DFT results

crystal & space group & functional & mean atomic volume [Å^3/atom] \\
\hline
Zr4Ag & I4/mmm, #139 & PBEsol & 21 \\